Computed values

At the HSE06 level, Ca4Co2NiPtN4 in Fmmm shows an energy of formation of -0.49 eV/atom.

According to MACE-MPA-0 (machine-learned potential), LaRh2Pt3 in Cmmm has an energy of formation of -0.62 eV/atom.

At the PBEsol level, rock-salt NaCl in Fm-3m shows an energy of formation of -1.85 eV/atom. Measurements on NaCl (Fm-3m) find a formation enthalpy of -411.15 kJ/mol, or -2.1307 eV/atom (halite, 298 K).

According to PBEsol, InB2N3 in P3m1 has an energy of formation of -0.18 eV/atom.